DFT results

1. H$_{2}$ on TaSi$_{2}$(10$\bar{1}$2) with Si termination and an Cl precoverage of 9.2 per nm², periodic surface cell of 1.53 square nanometres: r2SCAN+rVV10//rev-vdW-DF2 (remark: the same calculation in rev-vdW-DF2 missed its lab check on clean surfaces; the surface itself rearranges; the layer rearranges into a lower form than its reference; may include a further rebuilding of the surface; the layer is metastable) adsorption energy ΔE$_{ads}$ (exothermic negative) -0.05 eV, adsorption energy difference from the bare surface (positive if weaker) 0.00 eV
2. wurtzite aluminum nitride [P6$_{3}$mc], Y-for-Al substitution adjacent to an Y-for-Al substitution, charge -1, spin 1/2, about Cs symmetry, nucleus: Al with 4 N at 1.82 to 1.91 Å, 3.13 Å from the atom with the most spin, mean of 2 alike: r2SCAN on HSE06 geometries (remark: the isotropic part lacks core polarization) a$_{iso}$(²⁷Al) 23.1 MHz, ²⁷Al anisotropic hyperfine constant b (A∥ = a + 2b) 0.92 MHz
3. the reaction SiH(CH3)3* → Si(CH3)3* + H* on Ir(111) precovered with 1.9 hfac per nm², 1.61 nm² cell, hfac: hexafluoroacetylacetonate: rev-vdW-DF2 (remark: this method missed its lab check on clean surfaces' barriers; any barrier to entering the layer is left out) apparent activation energy relative to the gas-phase reactant -0.58 eV
4. the reaction AlH(CH3)2* → Al(CH3)2* + H* on Al/Sc-terminated Al3Sc(111) precovered with 8.6 Cl per nm², 1.16 nm² cell: RPBE//rev-vdW-DF2 (remark: the saddle has no imaginary mode on a rigid slab; the layer rearranges into a higher form than its reference, and a lower one may exist; the top lies below the separated reactants or products) activation energy from the adsorbed reactant -0.01 eV
5. SiH$_{3}$N(CH$_{3}$)$_{2}$* → N(CH$_{3}$)$_{2}$* + SiH$_{3}$* step on a mixed Co/Si-terminated CoSi(100) slab carrying 2.6 co-adsorbed acac per nm², 1.56 nm² cell, acac: acetylacetonate: rev-vdW-DF2 (remark: this method missed its lab check on clean surfaces' barriers; only an estimate, as no saddle converged) apparent activation energy relative to the gas-phase reactant 1.10 eV
6. hexagonal hafnium diboride [P6/mmm], Al diffusion via vacancies, on the Hf sublattice, in a pair with one Hf vacancy: PBEsol on r2SCAN geometries (remark: the same calculation in r2SCAN missed its lab check; may not be converged with the cell's size; an upper bound; a lower path may be missing) extrinsic diffusion activation energy (fixed vacancy concentration) 5.59 eV
7. third transition state in the aqueous cleavage of the Ge-O bond of Ge(OH)F2-OSiH3 (a cluster model of SiGe's oxide) by H2O2 (keeping its O-O bond), 3 further explicit waters, etchant at 1 mol/L, associative path; at this point: Ge-O forms: ωB97M-V/SMD//B3LYP-D4 Wiberg bond order (WBO) of the germanium–oxygen bond to the leaving group 0.68, IAO partial charge of the central Ge 1.79 e, IAO charge on the leaving O -0.98 e, Wiberg bond index of the forming Ge–O bond 0.07
8. amorphous Ga-Zn-O with Ga:Zn = 1:5, O atom (bonded to 4 Zn; 3.75 Å from the defect) at an O vacancy with one H 2.5 Å away (charge -1; as H on metal; the missing O was bonded to 1 Ga and 3 Zn; the metals nearest to the vacant site are Ga at 1.6 Å, Zn at 1.6 Å, Zn at 1.7 Å, Zn at 2.5 Å and Ga at 3.2 Å): LAK on r2SCAN geometries (remark: such values missed their lab check; a learned potential made the glass; metals trap two of the electrons, and in HSE06 such forms are almost never as stable as charge +1) ¹⁷O QCC (C_Q) 2.61 MHz
9. cubic yttrium oxide, Fe-for-Y substitution, on Y bonded to 6 O at 2.28 Å on average, magnetization 3 μB per cell at charge +2 and 4 μB per cell at charge +1: HISS offset ΔQ of the potential energy curve minima for charge states +2 and +1 2.47 amu^½ Å, maximum atomic displacement between charge states +2 and +1 0.32 angstrom
10. S-substituted polar orthorhombic ZrO$_{2}$ (Pca2_1) with S on 6.25% of the anion sites, stress-free Zr$_{32}$O$_{60}$S$_{4}$ supercell, uniform ferroelectric switching through the tetragonal phase: r2SCAN+rVV10 (remark: this method missed its lab check; the tetragonal structure is distorted; real films switch at far lower fields) intrinsic switching field from the maximum slope of the energy path, forward 17.4 MV/cm, intrinsic coercive field from max. dE/dP along the path, backward switching 20.4 MV/cm
11. gas-phase ligand exchange Ni(tmeda)Cl2 + Al(CH3)3 → Ni(tmeda)(CH3)Cl + Al(CH3)2Cl, tmeda: tetramethylethylenediamine: collision-limit rate theory on PW6B95-D3(BJ)//ωB97X-D3(BJ) (remark: not checked against measurements; no saddle was found, and the real rate may be far lower; a ground state's spin is unsure) log10 rate constant (upper bound, cm3 molecule-1 s-1, 100 °C, high-P limit) -12.8, log10 rate constant (upper bound, cm3 molecule-1 s-1, 200 °C, high-P limit) -11.9, log10 rate constant (upper bound, cm3 molecule-1 s-1, 300 °C, high-P limit) -11.3, log10 rate constant (upper bound, cm3 molecule-1 s-1, 400 °C, high-P limit) -10.9
12. In-Ga-Zn oxide (amorphous, 2:1:2 metal atomic ratio), O atom (bonded to 2 In, 1 Ga and 1 Zn; 3.22 Å from the defect) at an O vacancy with one H 2.2 Å away (charge -1; as H on metal; the missing O was bonded to 3 In and 1 Ga; the metals nearest to the vacant site are Ga at 1.6 Å, In at 2.2 Å, In at 2.5 Å, In at 2.5 Å and Ga at 3.4 Å): LAK on r2SCAN geometries (remark: such values missed their lab check; a learned potential made the glass; it may ionize in a larger cell; metals trap two of the electrons, and in HSE06 such forms are almost never as stable as charge +1) ¹⁷O QCC (C_Q) 2.86 MHz
13. the reaction Mo(NH2)(CO)5* → Mo(NH2)(CO)4* + CO* on Mo/N-terminated β-Mo2N(001): harmonic transition-state theory on r2SCAN+rVV10//rev-vdW-DF2 (remark: the same calculation in rev-vdW-DF2 missed its lab check on barriers; a ligand is bound by another atom than usual; only an estimate, as no saddle converged) log10 of the reverse reaction rate per site in s⁻¹ at unit coverages and 300 °C -4.5
14. Si$_{0.5}$Ge$_{0.5}$(100) with Si–OH and Ge–H on every dimer, alternating between the two sides of the row, etch step (*Ge)2(*GeH)Si(OH) + H2O(g) + H2O(g) → (*Ge)(*GeH)Si(OH)2 + *GeH + H2O(g) (H2O breaking the Si-Ge back bond, with a second H2O as the proton's relay), attack on the 2.39 Å bond of the Si with pre-reaction bonds to O (1.66 Å) and Ge (2.39, 2.39, 2.46 Å), in a cell of 1.22 nm²: HSE06-D3(BJ)//r2SCAN+rVV10 with a ωB97M-V cluster correction (remark: not checked against measurements; one random arrangement of the alloy) simultaneous adsorption energy of both reactant molecules (below zero when bound) -1.23 eV, reaction energy from separated reactants to separated products -0.43 eV, reaction energy before product desorption (relative to isolated reactants) -0.92 eV, desorption energy of the gas-phase product 0.50 eV
15. subsurface interstitial H under the stepped Mo(321) surface, 1.8 H atoms/nm², most stable site 2.15 to 4.3 Å deep: rev-vdW-DF2 H solution energy relative to half a gas-phase H$_{2}$ molecule (negative if exothermic) 0.56 eV
16. In-Ga-Zn oxide (amorphous, 1:1:4 metal atomic ratio), O atom (bonded to 1 Ga and 3 Zn; to 1 Ga and 2 Zn without the defect; 2.63 Å from the defect) at interstitial H (charge -1; as H on metal; nearest metals Zn at 1.6 Å, Zn at 1.7 Å, Ga at 3.0 Å, Ga at 3.1 Å and Zn at 3.6 Å): HSE06 on r2SCAN geometries (remark: such values missed their lab check; a learned potential made the glass; usually not the lowest form at this charge) ¹⁷O QCC (C_Q) -2.73 MHz